Calculated properties

At the r²SCAN level, W incorporated on the Al sublattice in sapphire (Al2O3) (net magnetization 0 μB (q = -3), 1 μB (q = -4)) (remark: one charge is never the lowest (negative U); a lower electronic state was found; an unsure charge correction; one vibration describes it poorly; a lower state was found; such values missed their lab check) shows a S (q = -3, from the q = -4 geometry) of 38, an effective vibrational energy ħΩ of the charge -3 state along the -3/-4 configuration coordinate of 41 meV and an effective vibrational energy ħΩ of the charge -4 state along the -3/-4 configuration coordinate of 45 meV.
At the r²SCAN level, As on Si's site next to Zr on Si's site in alpha-quartz SiO2 [P3221] (net spin 0 μB at charge +1 and 1 μB at charge 0) (remark: one charge is never the lowest (negative U); one vibration describes it poorly; such values missed their lab check) shows a S (q = +1, from the q = 0 geometry) of 110, an effective vibrational energy ħΩ of the charge +1 state along the +1/0 configuration coordinate of 23 meV, a S (q = 0, from the q = +1 geometry) of 89 and an effective vibrational energy ħΩ of the charge 0 state along the +1/0 configuration coordinate of 25 meV.
According to DD-r²SCAN, the complex formed by C incorporated on the N sublattice and the N vacancy in beta-Si3N4 (N sites: CN = 3 to Si, d_avg = 1.73 Å, and CN = 3 to Si, d_avg = 1.74 Å, M = 1 μB (q = +1), 0 μB (q = 0), metastable at q = +1) (remark: one charge is never the lowest (negative U); one vibration describes it poorly; such values missed their lab check) has a S (q = +1, from the q = 0 geometry) of 32, an effective vibrational energy ħΩ of the charge +1 state along the +1/0 configuration coordinate of 27 meV, a S (q = 0, from the q = +1 geometry) of 35, an effective vibrational energy ħΩ of the charge 0 state along the +1/0 configuration coordinate of 27 meV and an emission linewidth at 0 K for electron capture by the +1 charge state of 0.47 eV.
According to DD-r²SCAN, the complex formed by antisite Zn on the Ga sublattice and the Ga vacancy in InGaZnO4 [P2/m, monoclinic] (no cation disorder, net spin moment per supercell 2 μB in charge state 0 and 1 μB in charge state -1) (remark: one vibration describes it poorly; such values missed their lab check) has a S (q = 0, from the q = -1 geometry) of 77, an effective vibrational energy ħΩ of the charge 0 state along the 0/-1 configuration coordinate of 17 meV, a S (q = -1, from the q = 0 geometry) of 53 and an effective vibrational energy ħΩ of the charge -1 state along the 0/-1 configuration coordinate of 32 meV.
At the HSE level, the complex formed by B incorporated on the Ga sublattice and Li incorporated on the Ga sublattice in GaN (net magnetization 0 μB (q = 0), 1 μB (q = -1)) (remark: the same atoms are lower as another defect; a lower electronic state was found; one vibration describes it poorly; from an extrapolated curve; such values missed their lab check) shows a S (q = -1, from the q = 0 geometry) of 64.